Simulation summary

Within ωB97M-V/SMD//B3LYP-D4, the intermediate in the aqueous oxidation of the Si-Ge bond of Si(GeH3)(OH)2-GeH3 (a cluster model of SiGe) by H2O2 with H3O⁺ (3 further explicit waters, etchant at 1 mol/L, its parts already together, multistep oxidation; at this point: adduct) is found to have a bond order (Wiberg) of the Si–Ge linkage to the departing fragment of 0.91, an IAO partial charge of the central Si of 1.08 e and an IAO charge on the leaving Ge of 0.18 e. Within binary-encounter-Bethe (BEB) theory on Hartree-Fock orbitals with an ωB97M-V threshold, gaseous InMe(iPr) (name: isopropyl(methyl)indium) (remark: not checked against measurements) is found to have a total electron ionization cross section at 50 eV of 15.1 Å², a total electron ionization cross section at 70 eV of 15.9 Å², a total electron ionization cross section at 100 eV of 15.4 Å², a total electron ionization cross section at 200 eV of 12.2 Å², a total electron ionization cross section at 500 eV of 7.23 Å² and a total electron ionization cross section at 1000 eV of 4.41 Å². Within optB88-vdW//rev-vdW-DF2, AlH(CH3)2Cl/IrAl(110) with mixed Al/Ir termination (remark: the same calculation in rev-vdW-DF2 missed its lab check; a bond is so stretched that an adsorbate may be little more than its pieces) is found to have a formation energy (reference phases: Al(s), CH4(g), HCl(g), H2(g)) of -2.42 eV. Within optB88-vdW//rev-vdW-DF2, the reaction CH3CCCCH2* + O* → CH3CCCCH* + OH* on Mo(110) (remark: not checked against measurements) is found to have a surface reaction energy ΔE, each adsorbate in its own cell of 0.49 eV. dissociative electron attachment to gas-phase AlH2(OH2) producing AlH2⁻ and H2O was studied in ωB97M-V//ωB97X-D3(BJ) (remark: not checked against measurements), where its 0 K thermochemical threshold energy equals -0.52 eV. a cluster of 6 Pd atoms on Ru(0001) precovered with 0.25 ML of O at hcp sites in a (2×2) pattern (lowest total energy among the structures sampled, no cluster-surface reaction) was studied in RPBE (remark: the same calculation in r2SCAN+rVV10 missed its lab check; a larger cell may hold a lower, longer shape; rests on an intact structure that is metastable against reacting with the surface; this method wrongly makes the bulk metal magnetic), where its formation energy per atom with respect to bulk metal equals 0.40 eV. HfBr2/HfN(100) with mixed Hf/N termination was studied in rev-vdW-DF2 (remark: this method missed its lab check), where its E_f [reference phases: Hf(s), HBr(g), H2(g)] equals -4.29 eV. Within transition-state theory on HSE06-D3(BJ)//r2SCAN+rVV10, MoCl5 adsorbed on a-HfO2 (6.7 OH/nm²) (in-plane cell area 1.19 nm², pressure of the gas 10 Pa) (remark: not checked against measurements; includes a rearrangement of the surface; one patch of a glass that a learned potential made) is found to have a log10 of the equilibrium fractional coverage of the molecular (non-dissociated) precursor state at 250 °C, ignoring its reactions of 0.0. Within PBEsol on r2SCAN geometries, an extra Tl atom in amorphous SiO2 (mean over cells' lowest sites) (remark: not checked against measurements; a learned potential made the glass) is found to have an E(0/+) - E_VBM of 4.84 eV. Within optB88-vdW//r2SCAN+rVV10, the reaction N-[C4H8O]* + Hf(OtBu)4 → N-Hf(OtBu)3* + [C4H8O]OtBu* (Hf(OtBu)4 = tetrakis(tert-butoxo)hafnium) at a full inhibitor layer of butanal (bound by butanal → C4H8O*; 0.9 per nm²) on amorphous Si3N4 with 4.3×10¹⁴ cm⁻² NH2 and 4.3×10¹⁴ cm⁻² NH (in-plane cell area 1.16 nm²) (remark: not checked against measurements; a higher saddle may lie on the way; an unconfirmed saddle; its edge-sharing tetrahedra may be unusually reactive; one patch of a glass that a learned potential made; the slab has a lower form) is found to have an E_TS − E(separated reactants) of 0.68 eV. Within rev-vdW-DF2, Ru(tmm)(CO) adsorbed on Al-terminated RuAl(100) (tmm: trimethylenemethane) is found to have a shortest adsorbate-to-substrate Ru–Al bond distance of 2.52 angstrom, a shortest bond between an Ru atom of the adsorbate and an Ru atom of the surface of 3.01 angstrom, a shortest adsorbate-to-substrate C–Al bond distance of 2.32 angstrom, a longest Ru–C bond in the adsorbed species of 2.43 angstrom, a max. C-C bond length (adsorbate) of 1.46 angstrom and a d_C–O of the adsorbed species of 1.18 angstrom. a free pair of neutral niobium and barium atoms (spin treatment: unrestricted, state: lowest found) was studied in scalar-relativistic r2SCAN, where its N↑ − N↓ at 0.9 Å separation equals 1, its N↑ − N↓ at 1 Å separation equals 1, its N↑ − N↓ at 1.1 Å separation equals 1, its N↑ − N↓ at 1.2 Å separation equals 3, its N↑ − N↓ at 1.3 Å separation equals 3 and its N↑ − N↓ at 1.4 Å separation equals 3.